First-principles data

| Compound | Symmetry | System | Method | Remark | Result |
|---|---|---|---|---|---|
| C | Fd-3m | interstitial As, charge +2, 1 unpaired electron, no free-carrier scattering, 1e20 defects/cm³ | PBEsol (partly with r2SCAN force constants) + T-matrix and Boltzmann transport | the same calculation in r2SCAN missed its lab check on dopants that give free carriers; leaves out scattering by the defect's spin or reorientation; from a small supercell, whose images affect the defect strongly | κL at 200 K 649 W/m-K; κL at 400 K 344 W/m-K; κL at 600 K 313 W/m-K |
| gaseous Mg(NH2)(OiPr) | - | name: amido(isopropoxo)magnesium | ωB97M-V without VV10//ωB97X-D3(BJ) | - | permanent dipole moment 0.45 D |
| gas-phase reaction SrH2 → SrH + H | - | - | PBE0-D3(BJ) | not checked against measurements | reaction enthalpy for bond cleavage at 298 K 223.9 kJ mol⁻¹; entropy change of the reaction at 298 K and 1 bar 94 J/(mol K) |
| interstitial hydrogen in amorphous indium zinc oxide (In:Zn = 1:1) | - | - | HISS | a learned potential made the glass; not checked against measurements | SD over samples of ε(+1/-1) (most stable site for each charge, hydride only at q = -1) 0.15 eV |
| GaSb (gallium(III) antimonide) | F-43m, #216 | Shockley partial with its Burgers vector at 30° to the dislocation line, Burgers vector 1/6⟨112⟩, line along ⟨110⟩, glide plane (111), core structure: glide set, with its core atoms paired along the line, dipole array with cores 21 Å apart | DFT-r2SCAN | not checked against measurements | θ_min at the Sb core 92 deg; widest bond angle at the antimony core 123 deg; minimum Voronoi atomic volume deviation from the bulk value in the Sb dislocation core -4.3 %; max. ΔV/V_bulk of the atomic Voronoi cells at the Sb core 8.7 % |
| N on O's site in amorphous Ga-Zn oxide (Ga:Zn = 1:5) | - | at an O site originally bonded to Ga at 1.82 Å, Zn at 1.94 Å, Zn at 2.07 Å, Zn at 2.11 Å | DFT-r2SCAN | a learned potential made the glass; not checked against measurements, and a related check on crystals missed; a single hole may be bound too weakly; one site in one model; includes a lasting rearrangement of the glass | correlation energy U including structural relaxation 0.01 eV |
| amorphous In-Ga-Zn oxide (In:Ga:Zn = 4:2:3) | - | O atom (neighbours Ga at 1.94 Å (which has 5 O), Zn at 1.96 Å (4 O), In at 2.21 Å (6 O), In at 2.25 Å (5 O); 2.45 Å from the defect) at an O vacancy (charge 0; the missing O was bonded to 3 In and 1 Zn; nearest metals In at 1.9 Å, In at 2.2 Å, Zn at 2.3 Å, In at 2.3 Å and Zn at 3.2 Å), 1 eV broadening, energy scale calibrated to ZnO's measured peak | r2SCAN with half a core hole | not checked against measurements; a learned potential made the glass; it may ionize in a larger cell | X-ray absorption cross-section σ at O K-edge peak 1 of 5 1.19 Mb; O K-edge XAS intensity at the top of peak 2 of 5 (as a cross section) 0.74 Mb; σ_abs at the 3rd of 5 O K-edge peaks 0.72 Mb; σ_peak (O K-edge, peak 4 of 5) 0.61 Mb; σ_peak (O K-edge, peak 5 of 5) 0.57 Mb |
| chlorine-passivated Si(100)-2×1 surface with one chlorine atom on each dimer atom | - | etch step (*Si)2(*SiCl)SiCl + CF2(g) → (*Si)2SiCl-CF2-*SiCl (CF2 inserting into the Si-Si dimer bond), 1.18 nm² supercell | r2SCAN+rVV10 | - | zero-point energy term in the adsorption energy of the pre-reaction complex 0.02 eV; ZPE correction to the reaction energy (separated reactants → product) 0.10 eV |
| α-Al2O3 | R-3c | Fe on Al's site, charge +2, 3 unpaired electrons | DFT-PBEsol | - | on-site force constant of Fe along the softest direction 31.0 eV/Å²; on-site IFC of Fe (intermediate axis) 34.4 eV/Å²; largest eigenvalue of the on-site force-constant matrix of Fe 34.4 eV/Å² |
| F* on Ir(111) with 7.8 pre-adsorbed F* per nm² | - | 1.03 nm² surface supercell | optB88-vdW//rev-vdW-DF2 | the same calculation in rev-vdW-DF2 missed its lab check on clean surfaces | Ead (negative = bound) -3.47 eV; ΔΔE_ads vs. clean surface (positive = weaker binding) 0.14 eV |
| a-GaZnO (Ga:Zn = 2:1) | - | Ga atom (bonded to 5 O; to 4 O without the defect; 3.04 Å from the defect) at interstitial H (charge -1; as a hydroxyl; nearest metals Ga at 2.5 Å, Ga at 2.5 Å, Zn at 2.9 Å, Ga at 3.0 Å and Ga at 3.2 Å) | HSE06 on r2SCAN geometries | such values missed their lab check; a learned potential made the glass; metals trap two of the electrons, and in HSE06 such forms are almost never as stable as charge +1; includes a lasting rearrangement of the glass; the sign means little, as η is near 1 | ⁷¹Ga quadrupole coupling C_Q (eQV_zz/h) -24.9 MHz |
| α-quartz SiO2 | P3221 | Y on Si's site, net spin 1 μB at charge 0 and 0 μB at charge -1 | DD-r2SCAN | it has rearranged away from the named sites; one vibration describes it poorly; such values missed their lab check | Huang–Rhys S of the final charge state 0 after a vertical transition at the geometry of charge state -1 64; effective phonon energy ħΩ in charge state 0, along the 0/-1 configuration coordinate 22 meV; Huang–Rhys S of the final charge state -1 after a vertical transition at the geometry of charge state 0 110; effective phonon energy ħΩ in charge state -1, along the 0/-1 configuration coordinate 26 meV; emission bandwidth at 0 K for electron capture by a center of charge 0 0.53 eV; full width at half maximum of the emission band at 0 K for hole capture at charge -1 0.54 eV |
| surface reaction SiI2N(CH3)2(a) → SiIN(CH3)2(a) + I(a) on the Si termination of TiSi(210) (unit cell axes b < c < a) | - | - | optB88-vdW//rev-vdW-DF2 | not checked against measurements | ΔEr (each adsorbed species calculated separately) -0.24 eV |
| tetragonal (P42/nmc) HfO2:Ca with Ca at a cation-site fraction of 3.12% and compensating V_O at an O-site fraction of 1.56% | - | in-plane lattice fixed to the polar phase's (111) plane at +3% biaxial strain, most stable orientation of this phase, one Hf31CaO63 special quasirandom structure | r2SCAN+rVV10 | the tetragonal cell is distorted, and is tetragonal only on average | effective CN of Ca 5.9; average length of bonds to Ca 2.312 angstrom; effective CN of Hf 6.6; average length of bonds to Hf 2.138 angstrom; effective CN of O 3.4; average length of bonds to O 2.143 angstrom |
| amorphous indium gallium zinc oxide (In:Ga:Zn = 1:4:1 in atomic ratio) with interstitial hydrogen | - | q = -1, H–Ga = 1.63 Å, H–Zn = 1.80 Å, nearest O at 2.34 Å from H | DFT-r2SCAN | a learned potential made the glass; this method's wavenumbers just missed their lab check | highest-frequency H vibrational mode (harmonic) 1719 cm⁻¹; Bader charge on H -0.45 e |
| Ne + Bi system (two neutral atoms in free space) | - | stationary Ne atom bombarded by Bi at the stated lab energy, classical treatment, repulsive wall only, lowest state found | scalar-relativistic r2SCAN | not checked against measurements | nuclear stopping cross section at 1136 eV 694 eV Å²; nuclear stopping cross section at 3407 eV 1270 eV Å²; nuclear stopping cross section at 11356 eV 2140 eV Å²; nuclear stopping cross section at 34068 eV 3160 eV Å² |
| gas-phase dissociation Se(SiMe3)F⁺ → SeF + SiMe3⁺ | - | - | ωB97M-V//ωB97X-D3(BJ) | not checked against measurements | energy of dissociation at 0 K 0.98 eV |
| Sr + Au system (two neutral atoms in free space) | - | energetically most favorable electronic state identified | scalar-relativistic r2SCAN | - | HOMO eigenvalue at an interatomic distance of 1.4 Å -2.53 eV; HOMO eigenvalue at an interatomic distance of 1.5 Å -2.42 eV; HOMO eigenvalue at an interatomic distance of 1.6 Å -2.80 eV; HOMO eigenvalue at an interatomic distance of 1.8 Å -2.87 eV; HOMO eigenvalue at an interatomic distance of 2 Å -2.95 eV; HOMO eigenvalue at an interatomic distance of 2.2 Å -3.07 eV |
| free-standing (100) slab of tetragonal (P42/nmc) ZrO2 with 8 cation layers | - | indices referred to a 3.6 × 3.6 × 5.2 Å cell, in-plane lattice parameters optimized, as-cut areas used, clean surfaces | r2SCAN+rVV10 | not checked against measurements; the film left that phase as it relaxed, and what it became depends on the search | average bond distance in metal layer 1 counting inward from the surface (mean of top and bottom) 2.116 angstrom; average bond distance in metal layer 2 counting inward from the surface (mean of top and bottom) 2.145 angstrom; average bond distance in metal layer 3 counting inward from the surface (mean of top and bottom) 2.130 angstrom; average bond distance in metal layer 4 counting inward from the surface (mean of top and bottom) 2.135 angstrom |
| W (wolfram) | Im-3m, #229 | kink in a step parallel to the [001] direction on the (110) facet, W atom with coordination number 7 (cutoff 3.28 Å) on the unreconstructed (10 5 -1) vicinal surface, kink spacing 7.9 Å, terrace width 6.7 Å | DFT-PBEsol | - | outward displacement from the bulk position normal to the vicinal surface -0.22 angstrom; average bond length change relative to bulk -3.7 %; centre of the occupied d band (εd − EF) -2.17 eV |
| aqueous conversion of [VO(O2)(OH)(H2O)2] (trigonal prismatic, singlet, ligand bound by 2 O) to [VO(HO2)(OH)2] (tetrahedral, singlet, ligand bound by 1 O, protonated at O) | - | balanced by liquid water; ligand, in any protonation state: peroxide | ωB97M-V/SMD//B3LYP-D4 with 12 explicit outer waters and a learned potential's vibrations | not checked against measurements; unsure by about 10 kJ/mol | ΔG°(25 °C) 25.0 kJ mol⁻¹ |
| gas-phase dissociative ionization e⁻ + InMe(NEt2) → InMe + NEt2⁺ (rearranged) + 2 e⁻ | - | - | PBE0-D3(BJ)//ωB97X-D3(BJ) | not checked against measurements | thermodynamic threshold (T = 0 K) 6.17 eV |
| BaTiO3 (perovskite, 8 f.u. cell, 1 Hf in place of Ti) | - | unstressed R3m structure, pseudo-cubic axes ordered a ≤ b ≤ c | DFT-PBEsol | not checked against measurements; includes local shifts around the defects | mean Ti polar displacement along the a axis 0.103 angstrom; mean Ti polar displacement along the b axis 0.103 angstrom; c component of the average Ti polar displacement 0.103 angstrom |
| hcp Ru(0001) under a graphene monolayer | - | 101 Å² surface cell | r2SCAN + Boltzmann transport | this method missed its lab check | surface diffuseness 1 − p (0 = fully specular) 0.329; dρ/d(1/t) per surface in the thick-film limit 2.35 μΩ cm nm |
| c-diindium trioxide | - | point defect Bi(In), In site type: 6 × O at mean 2.19 Å, spin polarization 0 μB at q = +2 and 1 μB at q = +1, metastable minimum used for q = +2 | DFT-r2SCAN | the host also self-traps holes; such energies were too low in their lab check | Eem for hole capture at q = +1 (vertical, if radiative) 0.13 eV |
| clean (100) surface of MgO | - | F atom (bonded to 5 Mg of the surface) of reacted CF2 (split into CO (with O from the slab, on Mg) and 2 × F (on Mg)), θ = 0.71 nm⁻² | r2SCAN on r2SCAN+rVV10 geometries | other products may be lower | Bader charge on F in the ground state -0.92 e; Bader charge of F with the core hole (hole charge included) -0.10 e; Bader electrons gained by the adsorbate upon core-hole creation (overestimates the charge transfer) 0.21 |
| P63mc 4H-SiC with 0.781% substitution of Si by B (3.8×10²⁰ cm⁻³) | - | periodically repeated neutral dopants, h site coordinated by 4 C, r2SCAN lattice constants of the pristine host, site symmetry 3m, no SOC | TASK on r2SCAN geometries | not checked against measurements; another form is close in energy, and other methods may prefer it | hole Fermi energy (Ev − EF) with the acceptors replaced by host atoms and their holes compensated by jellium 0.087 eV |
| bcc-Mo Σ19 (116)[1-10] symmetric tilt grain boundary containing N | - | interstitial solute, N/A = 1.63 nm⁻² | LAK + Landauer transport | the same calculation in r2SCAN missed its lab check on pure metals' clean boundaries; may not be converged | segregation-induced change in GB specific resistance -0.103 fΩ m²; specific resistance (resistance × area) 0.794 fΩ m²; mean probability of electron backscattering at the interface 48.6 %; Landauer conductance divided by cross-sectional area 0.6120 ×10¹⁵ S/m² |
| a-InGaZnO4 (cooling rate 270 K/ps) | - | O atom (of a hydroxyl; neighbours In at 2.15 Å (which has 6 O), In at 2.23 Å (5 O); H at 0.963 Å; 0.96 Å from the defect) at interstitial H (charge -1; as a hydroxyl; nearest metals In at 2.7 Å, In at 2.8 Å, Ga at 3.2 Å, In at 3.5 Å and Zn at 3.5 Å) | r2SCAN ΔSCF | a learned potential made the glass; it may ionize in a larger cell; metals trap two of the electrons, and in HSE06 such forms are almost never as stable as charge +1; without the cell's charged background, about 0.2 eV higher per unit of positive charge | ΔBE(O 1s) relative to the O mean in the defect-free film 0.59 eV |
| wurtzite AlN doped with 4.17% Gd on the cation sites | - | fully relaxed Al46Gd2N48 supercell, one special quasi-random structure | DFT-r2SCAN | - | stiffened longitudinal acoustic velocity along c 10.32 km/s |
| 4H-SiC | P63mc | S on Si's site, on the quasi-cubic site of Si, net spin 1 μB at charge -1 and 0 μB at charge -2 | HISS + one-dimensional multiphonon theory with HSE06 coupling | such values missed their lab check badly, and real capture can be far faster | electron trapping cross-section at room temperature, direct multiphonon mechanism, trap charge -1 before capture 3.6e-17 cm² |
| interstitial B at the coincidence interface of RuAl(110) with N-terminated TiN(111) | - | one solute atom per 1.64 nm², matched at 13:21 surface cells, rotated by 11.3°, TiN strained by 1.7% and -1.2% | DFT-PBEsol | the same calculation in r2SCAN missed its lab check; an idealized interface, with no sites tried inside the TiN | Rice-Wang ΔW_sep per solute, solute retained on the cleaved TiN surface (< 0 embrittling) -2.12 eV |